Crystal	Space group	Functional	Result
trigonal BeSnBi₂	P3m1	r²SCAN+rVV10	energy above competing phases 38 meV/atom; states at Fermi level 0.10 per eV per atom
tetragonal Ba₄Mn₂Ta₂O₁₁F	P4₂/mmc	r2SCAN	volume 13.8 Å³/atom